Computed values

Calculations on cubic CaSn3Se3S (Pm-3m) with r2SCAN (remark: doubtful: the cell and its end members may not have kept one structure) yield a formation energy referenced to the Pm-3m phases of CaSn3Se4 and CaSn3S4 of 15.71 meV per atom.